Computed values

We ran DFT (PBEsol) on NiPbBi₂ in Pnma, #62 and found that its shear elastic modulus is 17 GPa and its modulus of elasticity in tension is 45 GPa.
When YScMg₁₄ in P4/mmm, #123 is calculated with r2SCAN meta-GGA, the shear elastic modulus is 27 GPa and the modulus of elasticity in tension is 67 GPa.